DFT results

YPdSn (space group P-6m2) by r2SCAN meta-GGA → formation energy -0.95 eV/atom
Lu5SbTe4 (space group R-3m) by r2SCAN meta-GGA → formation energy -1.25 eV/atom